DFT results

In$_3$B$_5$N$_8$ (#156) / PBE+D3(BJ) / ΔE$_f$ 0.19 eV/atom
Zn$_3$SSe$_2$ (#156), +1% uniaxial strain parallel to [1$\bar{1}$00] / DFT-LDA / m$_e$* 0.11 m_e